Calculated properties

Compound  Space group  System  Functional  Remark  Energy of substitution [eV]
monoclinic NbTaO5  P2/m  substitutional Zr impurity at the Ta site, site fraction 1/4  rSCAN  doubtful: it includes the strain energy of another functional's geometry  0.9
tetragonal Si4C3Ge  P-4m2  substitutional N impurity at the C site (site 2 of 2), site fraction 1/12  PBEsol  -  -0.4
dolomite-type BaB2TiO6  -  substitutional Sb impurity at the Ti site, site fraction 1/4  optB88-vdW  doubtful: it includes the strain energy of another functional's geometry  7.9
FeSi-type AlPt  -  substitutional Pb impurity at the Al site, site fraction 1/16  revPBE  doubtful: it includes the strain energy of another functional's geometry  3.1
kieserite-type MgH2SeO5  C2/c  substitutional S impurity at the Se site, site fraction 1/4  r2SCAN  doubtful: it includes the strain energy of another functional's geometry  -3.5
WMoSeTe3  P-3m1  S substituting for Te (site 2 of 3), 1 in 18  rev-vdW-DF2  -  -1.3
orthorhombic ZrSi2  Fddd  substitutional Ge impurity at the Si site, site fraction 1/24  PET-OMat-S (machine-learned potential)  -  0.0
marcasite-type RuTe2  Pnnm  substitutional Bi impurity at the Ru site, site fraction 1/8  PBEsol  doubtful: it includes the strain energy of another functional's geometry  3.3
monoclinic Ge2SiN4  Pm  substitutional In impurity at the Ge site (site 3 of 4), site fraction 1/12  r2SCAN  doubtful: it includes the strain energy of another functional's geometry  2.9
orthorhombic WGeSi  Cmcm  substitutional Sn impurity at the Si site, site fraction 1/12  MACE-MPA-0 (machine-learned potential)  -  1.8
TiCrCo4  F-43m  Ta substituting for Ti, 1 in 4  PBE  -  0.1
cubic OsO3  Pm-3m  substitutional Cl impurity at the O site, site fraction 1/24  PBEsol  doubtful: it includes the strain energy of another functional's geometry  1.9
MoSSe  P-3m1  Cr substituting for Mo, under -3% of biaxial strain in the (0001) plane (on the ordered crystal's own axes), 1 in 8  PET-OMat-S+D3(BJ) (machine-learned potential)  -  0.5
InGaPAs  R3m  Ge substituting for P, 1 in 7  r2SCAN  -  1.8
orthorhombic Al3BSb2As2  Pmm2  substitutional Si impurity at the B site, site fraction 1/4  PBE  doubtful  -1.2
tetragonal Hg2Pt  P4/mmm  substitutional Co impurity at the Pt site, site fraction 1/8  PET-OMat-S (machine-learned potential)  -  1.0